First-principles data

r2SCAN+rVV10 predicts that monoclinic C12H16Cl2N4Ni (P2_1/c) has a shortest N–H bond length of 1.02 Å, a shortest H–C bond length of 1.08 Å, a nearest-neighbour C–C distance of 1.39 Å, a shortest N–Ni bond length of 2.08 Å and a shortest H–Cl bond length of 2.22 Å.
r²SCAN gives monoclinic Ra2Am(BO3)2 (C2/m) a shortest B–O bond length of 1.39 Å, a shortest Am–O bond length of 2.48 Å and a shortest Ra–O bond length of 2.88 Å.
r²SCAN gives tetragonal Lu5Pd2Sb (I4/mcm) a shortest Lu–Pd bond length of 2.92 Å and a shortest Lu–Sb bond length of 3.18 Å.
r²SCAN predicts that hexagonal WFeP2 (P6_3/mmc) has a shortest Fe–P bond length of 2.32 Å and a shortest W–P bond length of 2.45 Å.
r²SCAN predicts that orthorhombic Ti2Ge (Pnma) has a shortest Ti–Ge bond length of 2.67 Å.
r2SCAN+rVV10 gives monoclinic palladium(IV) chloride (PdCl4) (C2/c) a shortest Pd–Cl bond length of 2.27 Å.
r2SCAN+rVV10 predicts that triclinic C18H22N4O8 (P-1) has a shortest H–O bond length of 0.98 Å, a shortest H–N bond length of 1.01 Å, a shortest C–H bond length of 1.08 Å, a shortest C–O bond length of 1.26 Å, a shortest O–N bond length of 1.29 Å and a nearest-neighbour C–C distance of 1.37 Å.
r2SCAN+U predicts that rhombohedral CoCr2TiO6 (R3) has a shortest Ti–O bond length of 1.89 Å, a shortest Cr–O bond length of 1.96 Å and a shortest Co–O bond length of 2.00 Å.
r²SCAN gives Y2CrN3 (Immm) a shortest Cr–N bond length of 1.83 Å and a shortest Y–N bond length of 2.31 Å.
r²SCAN predicts that triclinic CuAg2Zn4 (P1) has a shortest Cu–Zn bond length of 2.42 Å, a nearest-neighbour Zn–Zn distance of 2.59 Å and a shortest Ag–Zn bond length of 2.61 Å.
r2SCAN+rVV10 gives Tl2Pu2Cl7 (Cmmm) a shortest Pu–Cl bond length of 2.83 Å and a shortest Tl–Cl bond length of 3.10 Å.
r2SCAN+rVV10 predicts that monoclinic Na2CeGeTe4 (P2/m) has a shortest Ge–Te bond length of 3.00 Å, a shortest Ce–Te bond length of 3.04 Å and a shortest Na–Te bond length of 3.19 Å.